Within DFT (r2SCAN), the C atom at the [1-210]-axis symmetric tilt grain boundary on the (10-12) plane of hcp Ru (Ru-site substitution at the site of greatest compression, GB area per solute 0.69 nm²) (remark: this method missed its lab check) is found to have a segregation energy from an interstitial site in bulk Ru (negative if bound) of 0.65 eV.